First-principles data

At the DFT-r2SCAN level, a (001)-oriented tetragonal Ca₉Mo₂O₉ surface (space group I4/mmm) (remark: may be polar) shows a surface energy of 0.75 J m⁻².
At the DFT-r2SCAN level, tetragonal ThSiC₂ (space group I4̄2d) shows a magnetic moment per atom of 0.00 μB per atom.
According to DFT-r2SCAN, monoclinic MgBeAl₂Si₂N₆ (space group P2₁) has a B0 of 144 GPa.
At the HSE06+D3 level, Ba2AsF (space group I-42d) shows a heat of formation of -2.17 eV atom⁻¹.
According to DFT-PBEsol, orthorhombic La₂NiZn₂ (space group Cmcm) has a B0 of 59 GPa.
At the DFT-r2SCAN level, trigonal Ti₂CoRu₂Si (space group P3̄m1) shows a cell volume per atom of 13.3 Å³ per atom.
According to r²SCANh, monoclinic GdCuHg₇Zn₇Se₈S₈ (space group Cm) has a maximum on-site magnetic moment of 6.99 μB and a saturation magnetic polarisation Js of 0.10 T.
At the DFT-r2SCAN level, trigonal Ti₄ON (space group P3̄m1) shows a magnetic moment per atom of 0.00 μB per atom.
At the DFT-HSE06 level, Cs3Bi2(PO4)3 (space group C2/c) shows a calculated direct gap Eg^dir of 4.93 eV and a calculated energy gap including spin-orbit interaction of 4.14 eV.
At the DFT-r2SCAN level, monoclinic KBiO₂ (space group C2/c) shows an average surface energy of the equilibrium crystal shape of 0.30 J m⁻², a dominant facet family's share of the equilibrium crystal shape (ECS) area of 31 %, a flatness of the equilibrium crystal habit of 1.51, an elongation of the crystal's equilibrium form of 1.3, a Wulff crystal sphericity of 0.86 and an energy of formation for a particle 5 nanometres in size of -1.446 eV atom⁻¹.
At the r²SCAN+rVV10 level, a (0001)-oriented trigonal InSbTe₃ surface (space group P321) shows a surface energy of 0.11 J m⁻².
At the r²SCAN0 level, scheelite-type HfSiO4 (space group I41/a) shows a calculated direct gap Eg^dir of 8.09 eV, a calculated energy gap including spin-orbit interaction of 7.92 eV, a ρ_calc of 7.83 g/cm³ and a signed distance to the hull of all other phases (positive above) of 69 meV atom⁻¹. When it is measured, the density is 7.76 g/cm³ (scheelite type). When HfSiO4 (amorphous) is measured, the band gap is 6.0 eV.
According to r²SCAN+rVV10, a (102)-oriented tetragonal CuHgZnAlTe₄ surface (space group I4̄) has a surface energy of 0.44 J m⁻².
According to the RPA on the rivals' mixture (on r²SCAN's orbitals), Hf3C2Te (space group P63/mmc) has an energy above the mixture of competing phases (RPA) of 13 meV atom⁻¹.
According to DFT-r2SCAN, interstitial H in Fe6AlSi (space group Fm-3m) has a binding energy of a single interstitial H atom of -0.04 eV, a relaxation volume Ω_rel of an interstitial hydrogen atom of 2.7 Å3, a total magnetic moment of the cell with one extra H atom relative to the pristine cell of 0.34 μB and a decrease in total magnetic moment on adding one H atom of -0.34 μB.
At the DFT-r2SCAN level, orthorhombic Ni₈Cu₃Ga₄Ge₄ (space group Amm2) shows a B0 of 156 GPa.